Calculated properties

compound  symmetry  case  functional  remark  energy difference ΔE with respect to the R$\bar{3}$c phase [meV atom⁻¹]
ferroelectric LiNbO3  R3c  -  revPBE  doubtful: it includes the strain energy of another functional's geometry  -28.87
orthorhombic LaAlO$_{3}$  Imma  -  DFT-PBE  -  -0.02
LaInO3  Imma  -  DFT-PBEsol  -  -13.24
cubic perovskite LaCuO$_{3}$  -  initial symmetry P4/mmm  r²SCAN+D4  doubtful: it includes the strain energy of another functional's geometry  16.34